DFT results

compound; symmetry; system; method; result
FeCu; P4/mmm; (110) face, 5.2 Å film; DFT (PBEsol); surface energy γ 2.23 J m⁻²
SnGeSSe; Pm; 2D slab, 2 layers; rVV10; energy of cleavage 0.49 J m⁻²
ZnGeAs2; -; slab model of the (110) surface, about 8 Å thick, with P for the outermost As; HSE06 hybrid DFT; electron affinity (EA) 4.40 eV
Ir3TeSe5; Cm; -; r2SCAN meta-GGA; mean atomic volume 20.5 A^3/atom